Computed values

Formula & Case & Functional & Remark & Result \\
\hline
gas-phase reaction Sc(vinyl)3 → ScH(vinyl)2 + C2H2 & - & CCSD(T)//PBE0-D3(BJ) & not checked against measurements & enthalpy change of the reaction at 298 K 195.4 kJ/mol \\
gas-phase reaction Al(CH3CH(CH2)CH3)Cl2 → Al(CH3CHCH2)Cl2 + CH3 & - & RPBE//PBE0-D3(BJ) & not checked against measurements & molar reaction enthalpy at 298 K 279.3 kJ/mol \\
the gas-phase reaction cyclo[C(CH3)CH2CH2CH2CH2CH] → cyclo[C(CH3)CHCH2CH2CHCH] + H2 & - & RPBE//PBE0-D3(BJ) & not checked against measurements & molar reaction enthalpy at 298 K 91.5 kJ/mol \\
the gas-phase reaction Sc(Me-amd)3 + H2O → Sc(OH)(Me-amd)2 + HMe-amd & Me-amd: N,N'-dimethylacetamidinato & r²SCAN-D4//PBE0-D3(BJ) & not checked against measurements & enthalpy change of the reaction at 298 K 12.4 kJ/mol \\
gas-phase reaction Nb(NMe2)5 → NbH(NMe2)4 + MeN=CH2 & - & CCSD(T)//PBE0-D3(BJ) & not checked against measurements & enthalpy change of the reaction at 298 K 158.1 kJ/mol \\
the gas-phase reaction GaMe2(nBu) → GaHMe2 + C4H8 & C4H8: 1-butene & ωB97M(2)//PBE0-D3(BJ) & not checked against measurements & enthalpy change of the reaction at 298 K 107.2 kJ/mol \\
the gas-phase silylation AlH(CH3)2 + SiH4 → AlH(SiH3)(CH3) + CH4 & - & PW6B95-D3(BJ)//ωB97X-D3(BJ) & not checked against measurements & ΔH of reaction at 298 K -6.3 kJ/mol \\
gas-phase reaction Al(N(CH3)2)2(hfac) → AlH(N(CH3)2)(hfac) + CH3NCH2 & hfac: hexafluoroacetylacetonate & ωB97M-V//PBE0-D3(BJ) & not checked against measurements & molar reaction enthalpy at 298 K 167.6 kJ/mol \\
exchange reaction WOF4(g) + Si2H6(g) → WH(O)F3(g) + SiH3SiH2F(g) & - & ωB97M-V//ωB97X-D3(BJ) & not checked against measurements & ΔH of reaction at 298 K 13.8 kJ/mol; Gibbs free energy change for the reaction at 100 °C and 1 bar 1.9 kJ/mol; Gibbs free energy change for the reaction at 200 °C and 1 bar -1.1 kJ/mol; Gibbs free energy change for the reaction at 300 °C and 1 bar -4.0 kJ/mol; Gibbs free energy change for the reaction at 400 °C and 1 bar -6.9 kJ/mol \\
oxidative addition Ni(CO)3(g) + SiH2Cl2(g) → Ni(SiH2Cl)Cl(CO)3(g) & - & ωB97M-V//ωB97X-D3(BJ) & this method missed its lab check on transition metals' reaction enthalpies; a species has a lower, rearranged form; the path may end in a higher isomer of the product & ΔH of reaction at 298 K 61.0 kJ/mol; Gibbs free energy change for the reaction at 100 °C and 1 bar 121.1 kJ/mol; Gibbs free energy change for the reaction at 200 °C and 1 bar 138.2 kJ/mol; Gibbs free energy change for the reaction at 300 °C and 1 bar 155.2 kJ/mol; Gibbs free energy change for the reaction at 400 °C and 1 bar 172.2 kJ/mol \\
gas-phase silylation Ir(acac)(cod) + Si2H6 → Ir(SiH3)(cod) + SiH3OC(CH3)(CHC(CH3)(O)) & acac: acetylacetonate, cod: 1,5-cyclooctadiene & r²SCAN-D4//ωB97X-D3(BJ) & not checked against measurements & ΔH of reaction at 298 K 130.1 kJ/mol \\
gas-phase reaction NbCp(CO)4 → Nb(CO)4 + Cp & - & ωB97M-V//PBE0-D3(BJ) & not checked against measurements & molar reaction enthalpy at 298 K 468.4 kJ/mol \\
gas-phase insertion pathway from Ga(CH3)3 + SiH2 to Ga(SiH2CH3)(CH3)2 & - & ωB97M-V//ωB97X-D3(BJ) & - & ΔH of reaction at 298 K -236.1 kJ/mol; Gibbs free energy change for the reaction at 100 °C and 1 bar -184.6 kJ/mol; Gibbs free energy change for the reaction at 200 °C and 1 bar -170.5 kJ/mol; Gibbs free energy change for the reaction at 300 °C and 1 bar -156.4 kJ/mol; Gibbs free energy change for the reaction at 400 °C and 1 bar -142.4 kJ/mol \\
the gas-phase ligand exchange Ti(CH3)Cl3 + Al(CH3)3 → Ti(CH3)2Cl2 + Al(CH3)2Cl & - & ωB97M-V//ωB97X-D3(BJ) & not checked against measurements & ΔH of reaction at 298 K -2.1 kJ/mol; Gibbs free energy change for the reaction at 100 °C and 1 bar -8.3 kJ/mol; Gibbs free energy change for the reaction at 200 °C and 1 bar -10.3 kJ/mol; Gibbs free energy change for the reaction at 300 °C and 1 bar -12.2 kJ/mol; Gibbs free energy change for the reaction at 400 °C and 1 bar -14.3 kJ/mol \\
the gas-phase reaction InH2(iBu) → InH + isobutane & - & r²SCAN-D4//PBE0-D3(BJ) & not checked against measurements & enthalpy change of the reaction at 298 K -18.1 kJ/mol \\
gas-phase oxidative addition Rh(hfac)(CO)2 + H2 → RhH2(hfac)(CO)2 & hfac: hexafluoroacetylacetonate & ωB97M-V//ωB97X-D3(BJ) & this method missed its lab check on transition metals' reaction enthalpies & ΔH of reaction at 298 K 37.0 kJ/mol; Gibbs free energy change for the reaction at 100 °C and 1 bar 75.4 kJ/mol; Gibbs free energy change for the reaction at 200 °C and 1 bar 86.3 kJ/mol; Gibbs free energy change for the reaction at 300 °C and 1 bar 97.3 kJ/mol; Gibbs free energy change for the reaction at 400 °C and 1 bar 108.5 kJ/mol \\
exchange reaction In(CH3)3(g) + Al(CH3)2Cl(g) → In(CH3)2Cl(g) + Al(CH3)3(g) & - & r²SCAN-D4//ωB97X-D3(BJ) & not checked against measurements & ΔH of reaction at 298 K 7.1 kJ/mol \\
the gas-phase silylation Rh(CH2CHCH2)3 + Si2H6 → Rh(CH2CHCH2)2(SiH3) + SiH3CH2CHCH2 & - & ωB97M-V//ωB97X-D3(BJ) & not checked against measurements & ΔH of reaction at 298 K -56.8 kJ/mol; Gibbs free energy change for the reaction at 100 °C and 1 bar -68.1 kJ/mol; Gibbs free energy change for the reaction at 200 °C and 1 bar -70.6 kJ/mol; Gibbs free energy change for the reaction at 300 °C and 1 bar -73.0 kJ/mol; Gibbs free energy change for the reaction at 400 °C and 1 bar -75.2 kJ/mol \\
gas-phase protolysis Si(CH3)3(N(CH3)2) + HCl → SiCl(CH3)2(N(CH3)2) + CH4 & - & ωB97M-V//ωB97X-D3(BJ) & - & ΔH of reaction at 298 K -122.7 kJ/mol; Gibbs free energy change for the reaction at 100 °C and 1 bar -119.4 kJ/mol; Gibbs free energy change for the reaction at 200 °C and 1 bar -118.2 kJ/mol; Gibbs free energy change for the reaction at 300 °C and 1 bar -116.8 kJ/mol; Gibbs free energy change for the reaction at 400 °C and 1 bar -115.3 kJ/mol \\
gas-phase reaction Ni(acac)2 + HF → NiF(acac) + Hacac & acac: acetylacetonato & CCSD(T)//PBE0-D3(BJ) & not checked against measurements; a ground state's spin is unsure & enthalpy change of the reaction at 298 K 102.8 kJ/mol \\
gas-phase reaction TiCp2HMe → TiCp2 + CH4 & - & r²SCAN-D4//PBE0-D3(BJ) & not checked against measurements & enthalpy change of the reaction at 298 K 9.8 kJ/mol \\
gas-phase insertion pathway from InF3 + SiCl2 to In(SiCl2F)F2 & - & PBE0-D3(BJ)//ωB97X-D3(BJ) & - & ΔH of reaction at 298 K -289.4 kJ/mol \\
gas-phase reaction MoO2Br2 + NH3 → MoO2Br(NH2) + HBr & - & CCSD(T)//PBE0-D3(BJ) & not checked against measurements & enthalpy change of the reaction at 298 K 49.3 kJ/mol \\
gas-phase reaction tmeda → CH3N(CH3)CHCH2 + HN(CH3)2 & tmeda: tetramethylethylenediamine & rev-vdW-DF2//PBE0-D3(BJ) & not checked against measurements & molar reaction enthalpy at 298 K 45.2 kJ/mol \\